Relaxed structures from a DFT study of an ordered monolayer of the alcohol C10H5F17O (R-OH → RO* + H*, R = 1H,1H,2H,2H-perfluorodecyl, H* on a surface anion) on bare hexagonal La2O3(0001)

They can include metastable forms, forms that only their symmetry keeps from distorting, and reference structures, such as a clean host or a free molecule. Many lattices were held, and may come from another functional. Learned potentials proposed many of the starting structures, and made any amorphous part.

A slab (10 C, 17 F, 5 H, 12 La and 19 O atoms), relaxed in rev-vdW-DF2 with the first 15 atoms held:
63
Lattice="-5.893 -3.4023 0 0 -6.8046 0 0 0 42" pbc="T T F"
O -1.966 -5.671 1
O -3.93 -2.269 1
O -0.001 -2.269 1
La -3.93 -4.537 1.603
La -0.001 -4.537 1.603
La -1.965 -1.135 1.603
O -3.931 -6.804 3.106
O -0.002 -6.804 3.106
O -1.966 -3.402 3.106
La -1.969 -5.674 4.585
La -3.933 -2.271 4.585
La -0.005 -2.271 4.585
O -3.933 -4.539 5.241
O -0.004 -4.539 5.241
O -1.968 -1.137 5.241
O -3.994 -9.025 7.042
O -5.874 -5.735 7.038
O -1.923 -5.66 7.061
La -3.916 -4.51 7.684
La -0.035 -4.538 7.737
La -1.939 -1.165 7.711
O -2.269 -3.166 9.162
O -3.607 -6.654 9.349
O -5.792 -3.832 9.278
O -0.108 -4.607 10.36
La -5.64 -5.718 10.744
La -3.925 -2.301 10.684
La -2.055 -5.718 10.838
O -3.806 -4.425 11.505
O -1.709 -1.295 11.729
O -4.071 -7.177 12.423
H -2.277 -7.917 12.513
F -5.598 -9.552 13.149
H -5.657 -6.157 13.369
C -4.681 -6.685 13.569
F -1.31 -4.762 13.767
H -4.058 -5.916 14.077
C -0.138 -5.368 14.216
C -4.993 -7.762 14.63
F -1.546 -7.207 14.782
H -4.075 -8.32 14.882
C -0.548 -6.417 15.3
H -5.35 -7.263 15.547
F -5.354 -3.809 15.55
F -1.823 -4.736 16.437
C -1.051 -5.84 16.668
F -3.148 -6.926 16.962
F -5.856 -8.863 17.41
F -1.311 -1.293 17.41
C -1.893 -6.867 17.502
C -2.029 -6.498 19.022
F -2.204 -5.149 19.137
F -3.298 -8.511 19.281
F -4.391 -6.578 19.359
C -3.239 -7.218 19.719
F -0.876 -6.853 19.658
C -3.14 -7.234 21.282
F -5.036 -8.685 21.501
F -2.716 -6.01 21.717
F -2.233 -1.374 21.655
F -5.367 -6.541 21.878
C -4.488 -7.556 22.009
F -4.239 -7.745 23.322

A slab (10 C, 17 F, 5 H, 12 La and 19 O atoms), relaxed in rev-vdW-DF2 with the first 15 atoms held:
63
Lattice="-5.893 -3.4023 0 0 -6.8046 0 0 0 42" pbc="T T F"
O -1.966 -5.671 1
O -3.93 -2.269 1
O -0.001 -2.269 1
La -3.93 -4.537 1.603
La -0.001 -4.537 1.603
La -1.965 -1.135 1.603
O -3.931 -6.804 3.106
O -0.002 -6.804 3.106
O -1.966 -3.402 3.106
La -1.969 -5.674 4.585
La -3.933 -2.271 4.585
La -0.005 -2.271 4.585
O -3.933 -4.539 5.241
O -0.004 -4.539 5.241
O -1.968 -1.137 5.241
O -1.925 -5.624 7.035
O -0.016 -2.347 7.04
O -3.97 -9.045 7.061
La -5.886 -7.964 7.732
La -1.959 -7.905 7.709
La -3.965 -4.542 7.685
O -0.061 -0.385 9.173
O -3.613 -6.518 9.266
O -2.256 -3.214 9.33
O -5.779 -7.998 10.371
La -5.875 -5.66 10.696
La -2.052 -5.445 10.733
La -3.848 -2.337 10.82
O -4.087 -4.504 11.492
O -1.982 -7.643 11.737
O -1.594 -3.352 12.408
H -1.855 -1.426 12.517
H -1.733 -5.244 13.329
F -4.698 -6.718 13.371
C -1.77 -4.138 13.54
F -5.153 -8.879 13.583
H -2.769 -3.99 13.998
C -5.213 -7.654 14.256
C -0.731 -3.899 14.654
F -2.918 -7.931 14.782
H -0.727 -2.839 14.961
C -4.134 -7.739 15.389
H -1.014 -4.503 15.527
F -4.241 -3.272 15.833
F -4.105 -6.534 16.047
C -4.302 -8.867 16.462
F -5.533 -8.761 17.055
F -2.014 -1.618 17.144
F -2.48 -4.252 17.449
C -3.232 -2.006 17.628
C -3.033 -3.386 18.351
F -3.656 -7.876 18.523
F -4.256 -3.859 18.735
F -0.826 -3.04 19.175
F -1.946 -5.762 19.515
C -2.088 -3.353 19.603
C -2.031 -4.715 20.387
F -2.506 -2.391 20.472
F -5.554 -8.377 20.692
F -3.178 -4.841 21.113
C -0.822 -4.84 21.371
F -1 -5.938 22.137
F -0.741 -3.754 22.172

A slab (10 C, 17 F, 5 H, 12 La and 19 O atoms), relaxed in rev-vdW-DF2 with the first 15 atoms held:
63
Lattice="-5.893 -3.4023 0 0 -6.8046 0 0 0 42" pbc="T T F"
O -1.966 -5.671 1
O -3.93 -2.269 1
O -0.001 -2.269 1
La -3.93 -4.537 1.603
La -0.001 -4.537 1.603
La -1.965 -1.135 1.603
O -3.931 -6.804 3.106
O -0.002 -6.804 3.106
O -1.966 -3.402 3.106
La -1.969 -5.674 4.585
La -3.933 -2.271 4.585
La -0.005 -2.271 4.585
O -3.933 -4.539 5.241
O -0.004 -4.539 5.241
O -1.968 -1.137 5.241
O -2.011 -5.628 7.043
O -3.922 -2.331 7.036
O -5.86 -5.654 7.07
La -5.868 -7.959 7.726
La -1.973 -7.91 7.697
La -3.947 -4.545 7.716
O -3.857 -7.255 9.263
O -0.35 -6.539 9.273
O -1.643 -3.197 9.354
O -4.038 -4.602 10.243
La -1.99 -5.657 10.758
La -3.735 -2.309 10.765
La -0.125 -2.211 10.8
O -1.904 -7.803 11.585
O -5.646 -7.922 11.792
O -2.523 -3.827 12.399
H -5.817 -8.003 12.75
H -1.06 -2.829 13.534
C -1.982 -3.462 13.629
F -5.098 -3.333 13.71
H -3.152 -8.465 13.954
H -1.686 -4.35 14.226
C -2.931 -2.606 14.479
C -4.235 -3.299 14.81
F -4.038 -4.611 15.185
F -1.336 -6.573 15.382
H -2.431 -2.349 15.427
F -5.213 -8.081 15.556
C -4.992 -9.376 15.968
C -0.467 -6.574 16.44
F -0.258 -1.062 16.828
F -4.148 -2.549 17.046
F -3.359 -6.537 17.198
F -1.453 -4.533 17.164
C -1.141 -5.782 17.627
C -2.445 -6.442 18.206
F -0.247 -5.668 18.649
F -2.138 -7.697 18.651
F -5.365 -6.199 18.889
F -3.309 -4.359 19.024
C -3.092 -5.652 19.406
C -4.455 -6.243 19.905
F -4.268 -7.541 20.283
F -2.218 -5.661 20.455
F -5.349 -4.2 20.817
C -5.1 -5.493 21.12
F -0.381 -2.699 21.411
F -4.305 -5.545 22.209

A slab (10 C, 17 F, 5 H, 12 La and 19 O atoms), relaxed in rev-vdW-DF2 with the first 15 atoms held:
63
Lattice="-5.893 -3.4023 0 0 -6.8046 0 0 0 42" pbc="T T F"
O -1.966 -5.671 1
O -3.93 -2.269 1
O -0.001 -2.269 1
La -3.93 -4.537 1.603
La -0.001 -4.537 1.603
La -1.965 -1.135 1.603
O -3.931 -6.804 3.106
O -0.002 -6.804 3.106
O -1.966 -3.402 3.106
La -1.969 -5.674 4.585
La -3.933 -2.271 4.585
La -0.005 -2.271 4.585
O -3.933 -4.539 5.241
O -0.004 -4.539 5.241
O -1.968 -1.137 5.241
O -1.908 -5.623 7.038
O -0.028 -2.337 7.04
O -3.978 -9.057 7.056
La -5.868 -7.946 7.734
La -1.985 -7.91 7.683
La -3.961 -4.564 7.708
O -3.642 -6.555 9.166
O -2.278 -3.25 9.327
O -0.101 -0.409 9.254
O -5.773 -8.022 10.414
La -1.966 -5.702 10.692
La -0.243 -2.317 10.707
La -3.819 -2.33 10.848
O -2.072 -7.822 11.5
O -4.222 -4.692 11.74
O -1.866 -3.757 12.361
H -3.673 -4.53 12.539
H -0.087 -3.045 13.245
F -0.312 -6.166 13.51
C -1.17 -3.27 13.466
H -1.597 -2.306 13.814
F -4.753 -8.231 14.505
C -0.147 -5.336 14.613
C -1.175 -4.23 14.665
H -2.171 -4.695 14.751
F -4.95 -4.744 15.108
H -0.99 -3.665 15.59
F -1.441 -6.869 15.857
C -0.233 -6.221 15.901
C -5.01 -3.88 16.17
F -3.813 -3.232 16.269
F -4.04 -6.657 16.844
F -0.234 -5.368 16.977
F -0.522 -2.021 17.326
C -5.251 -4.72 17.486
C -4.118 -5.74 17.851
F -2.932 -5.071 17.941
F -3.298 -8.533 18.533
F -5.39 -3.864 18.536
F -5.589 -7.067 19.206
C -4.351 -6.492 19.218
C -3.292 -7.603 19.53
F -2.057 -7.026 19.593
F -4.299 -5.577 20.231
F -4.712 -8.993 20.896
C -3.511 -8.376 20.874
F -2.542 -2.511 20.977
F -3.422 -7.546 21.934
